First-principles data

| crystal | case | method | remark | result |
|---|---|---|---|---|
| Si | substitutional carbon complexed with substitutional zinc, charge -1, spin 1/2, about Cs symmetry, nucleus: Si with 3 Si at 2.34 to 2.36 Å and 1 Zn at 2.42 Å, 3.78 Å from the atom with the most spin | PBEsol on HSE06 geometries | rough, as it's sensitive to the k-mesh; the isotropic part lacks core polarization | A$_{iso}$(²⁹Si) 6.35 MHz; anisotropic part b of the silicon-29 hyperfine interaction (where A∥ = a + 2b) -1.14 MHz |
| oxygen vacancy near the a-HfO$_{2}$/a-In$_{2}$O$_{3}$ interface | at a depth of 1.7 Å in amorphous HfO$_{2}$ from interface 2, with 3 Hf and 1 In nearest neighbors, E$_{F}$ = E$_{VBM}$ of a-In$_{2}$O$_{3}$, relative to molecular O$_{2}$ | r2SCAN meta-GGA | one site in one model; a nearby site is lower; a lower state of another sort isn't counted; a lower structure may be missing; not checked against measurements | ΔE$_{f}$, charge state +2 -0.70 eV |
| β-ZrF$_{4}$ (100) facet | top Zr atom (originally bonded to 6 F) carrying 4 OCH3 (the surface has 4 F fewer), cell area 1.54 nm² | r²SCAN+rVV10 | a state may be metastable | QTAIM charge of the Zr atom 2.73 e; total Bader charge on the ligands -2.37 e; distance the Zr atom is displaced outwards 0.17 Å; smallest bond length linking the zirconium atom to the surface 2.18 Å; N$_{b}$(Zr–surface), remaining 3 |
| Ru(0001)/amorphous HfO$_{2}$/Ru(0001) stack | Hf atom (bonded to 5 O at 2.02 to 2.11 Å and 1 Ru at 2.82 Å; 2.7 Å into the amorphous HfO2 from the electrode's outer plane) in a stack | r²SCAN ΔSCF | atoms' shifts narrowly missed their lab check; one small model of the interface; the stack has a lower, rebuilt form; the oxide's binding energies are probably too high | Hf 4f core-level shift relative to the free HfF$_{4}$ molecule (solid BE from E$_{F}$, molecular BE from E$_{vac}$) -9.44 eV |